Simulation summary

face-centered cubic ruthenium metal by v2-sregTM -> density of states within about 0.4 eV of the Fermi level 1.115 states/eV per atom
K2NiF4-type C2S in I4/mmm by r2SCAN+D4 (remark: without LO-TO splitting) -> top optical phonon 752 cm⁻¹
W2SO5 in P4mm, +1.5% biaxial strain in the (110) plane, other dimensions held by MACE-MPA-0 (machine-learned potential) (remark: doubtful: it relaxed to a cell whose proportions differ from the given one's by over 8%; without LO-TO splitting) -> top optical phonon 1001 cm⁻¹
trigonal Cd₃Zn₃S₂Se₄ in P3m1, +0.8% uniaxial strain along [1-100] by HSE06 -> mean transverse strain -0.251 %
orthorhombic PbSiGe₂ in Pmm2 by LDA -> volume 25 Å³ per atom
hexagonal Mo₂P₃ in P-6m2, +0.75% biaxial strain in the (0001) plane by HSE06 -> lowest optical phonon at the zone centre (negative if imaginary) 150.1 cm⁻¹
rhombohedral Mg₂SiGeSe₆ in R3 by LDA -> energy of mixing from MgGeSe3 and MgSiSe3 in the R-3 structure 0.855 meV/atom
Mo2TiSi3 in Amm2 by r2SCAN -> lowest optical phonon at the zone centre (negative if imaginary) 113.4 cm⁻¹
cubic LaYCu₂ in Fm-3m by PBEsol -> bulk modulus 68 GPa
cubic RbVN₂ in Fd-3m by PBEsol -> longitudinal speed of sound in a polycrystal 6.404 km/s, transverse speed of sound in a polycrystal 3.076 km/s, elastic Debye temperature 397.1 K
triclinic Ba₃As₂P₄N₈O₆ in P-1, -1.2% uniaxial strain along [001] by r2SCAN -> longest distance from Ba to its first shell of neighbours 3.120 Å, mean transverse strain 0.310 %
Cs2MgI4 in I4/mmm by LAK -> mean electron mass 0.46 electron masses
BaSrAg2P2 in P-3m1, -1.2% biaxial strain in the (0001) plane by TPSS -> calculated band gap 0.0 eV
Ti4NiGaC2 in P-6m2 by LDA -> density of states within about 0.2 eV of the Fermi level 0.474 states/eV per atom
rhombohedral CdZn₃SeTe₃ in R3m by N12 -> hole mass (harmonic mean over directions) 0.194 m_e, shear modulus (Hill average) 21.88 GPa, Young's modulus (Hill average) 56.96 GPa, elastic constant C11 81.16 GPa, elastic constant C12 32.23 GPa, elastic constant C13 29.19 GPa
orthorhombic Zn₃Se₂Te in C222 by Stillinger-Weber (force field) -> shear modulus (Hill average) 32.66 GPa, Young's modulus (Hill average) 85.32 GPa, Poisson's ratio (Hill average) 0.306, longitudinal speed of sound in a polycrystal 4.660 km/s, transverse speed of sound in a polycrystal 2.462 km/s, elastic Debye temperature 281.2 K